DFT results

When In<sub>3</sub>AsO<sub>7</sub> in C222<sub>1</sub> is calculated with HSE06, the computed energy band gap is 2.52 eV. When BaAu<sub>2</sub>SnS<sub>4</sub> in C222<sub>1</sub> is calculated with r2SCAN+rVV10, the computed energy band gap is 0.97 eV.